DFT results

At the r2SCAN level, the (001) surface of stishovite (SiO2) (film 4.0 angstroms in thickness) shows an average nearest-neighbour interatomic distance of 1.651 Å, an extent of the slab's atomic coordinates along the surface normal of 2.925 Å and a shortest interatomic distance of 1.622 Å.
According to PBEsol, the (001) ramsdellite MnO2 surface (space group Pnma, No. 62) (film 4.6 angstroms in thickness) (remark: not the ground state) has an average nearest-neighbour interatomic distance of 1.821 Å, an extent of the slab's atomic coordinates along the surface normal of 4.203 Å and a shortest interatomic distance of 1.776 Å.
At the PBEsol level, the (010) orthorhombic TiO2 surface (space group Pnma, No. 62) (film 3.7 angstroms in thickness) shows an average nearest-neighbour interatomic distance of 1.806 Å, an extent of the slab's atomic coordinates along the surface normal of 2.329 Å and a shortest interatomic distance of 1.801 Å.
At the PBEsol level, the (11-20) trigonal AlGaP2 surface (space group P3m1, No. 156) (film 3.8 angstroms in thickness) shows an average nearest-neighbour interatomic distance of 2.289 Å, an extent of the slab's atomic coordinates along the surface normal of 2.325 Å and a shortest interatomic distance of 2.279 Å.
At the PBEsol level, the (111) fcc Ru surface (film 15.2 angstroms in thickness) shows an average nearest-neighbour interatomic distance of 2.618 Å, an extent of the slab's atomic coordinates along the surface normal of 12.91 Å and a shortest interatomic distance of 2.585 Å.
According to rev-vdW-DF2, a nanosheet of rhombohedral PbSrPI (space group R3m, No. 160) (1 layer thick) has an average nearest-neighbour interatomic distance of 2.993 Å, a thickness between the outermost atoms of 5.295 Å and a unit-cell parameter a of 4.279 Å.
At the r2SCAN level, the (11-20) surface of KYS2 (space group R-3m) (6.1 Å film) shows an average nearest-neighbour interatomic distance of 2.776 Å, an extent of the slab's atomic coordinates along the surface normal of 4.504 Å and a shortest interatomic distance of 2.590 Å.
According to PBEsol, the (010) orthorhombic CoFe2 surface (space group Fmmm, No. 69) (film 9.9 angstroms in thickness) has an average nearest-neighbour interatomic distance of 2.395 Å, an extent of the slab's atomic coordinates along the surface normal of 7.984 Å and a shortest interatomic distance of 2.345 Å.
According to PBEsol, the (110) surface of L10 AuCu (space group P4/mmm) (4.0 Å film) has an average nearest-neighbour interatomic distance of 2.614 Å, an extent of the slab's atomic coordinates along the surface normal of 2.113 Å and a shortest interatomic distance of 2.614 Å.
According to PBEsol, the (110) orthorhombic PdPtFe2 surface (space group Pmmm, No. 47) (film 6.5 angstroms in thickness) has an average nearest-neighbour interatomic distance of 2.596 Å, an extent of the slab's atomic coordinates along the surface normal of 4.365 Å and a shortest interatomic distance of 2.582 Å.
At the PBE level, the (001) surface of wolframite-type MgWO4 (space group P2/c) (10.0 Å film) shows an average nearest-neighbour interatomic distance of 1.852 Å, an extent of the slab's atomic coordinates along the surface normal of 9.627 Å and a shortest interatomic distance of 1.788 Å.
At the PBE level, the (100) orthorhombic Sn8AuPd surface (space group C222, No. 21) (film 6.6 angstroms in thickness) shows an average nearest-neighbour interatomic distance of 2.817 Å, an extent of the slab's atomic coordinates along the surface normal of 4.458 Å and a shortest interatomic distance of 2.731 Å.